Task: estimate the r²SCAN result for yttrium titanium tantalate in P21/c.
Answer: electronic permittivity 4.75, ionic permittivity 16.9, refractive index 2.18, birefringence 0.095, reflectance below the gap 0.138 and electronic polarisability 14.0 Å³ per formula unit

Task: estimate the r²SCAN result for SrAl2Sb2O7 in R32 (300 K).
Answer: cubic forces at classical thermal displacements percent of harmonic 16, four phonon percent of heat carrying phonons scattering 10 and tunnelling percent of conductivity 4